Ru(0001) (clean surface), surface Ru atom (bonded to 9 Ru, and to Mo of the adsorbate; level with the adsorbate-free surface's top heavy atom; one of 2 alike) beside the adsorbed product of the step MoO2Cl* → MoO2* + Cl* (earlier: MoO2Cl2 dissociates at its bond to Cl), coverage 0.99 × 10¹⁴ cm⁻²
functional: r²SCAN+rVV10
remark: the product may have lower forms
minimum Ru–Ru bond length: 2.60 angstrom
longest Ru–Ru bond length: 2.82 angstrom
interatomic distance of the Ru-Mo bond (substrate to adsorbate): 2.50 angstrom